| Compound | Case | Method | Remark | IR intensity per cell with the field normal to the surface [km/mol] |
|---|---|---|---|---|
| α-cristobalite SiO2(101) with 4.9 single silanols per nm² | band of the Si-O stretch of OH bonded to Hf and Si (mixed with the torsion of OH bonded to Si; 2 modes per cell) at the reacting site after the step O-HfCl3* + H2O → O-HfCl2(OH)* + HCl (earlier: HfCl4 binds at O-H and loses Cl as HCl), 1.6 nm² cell | PBEsol | not checked against measurements; the product may have lower forms | 38 |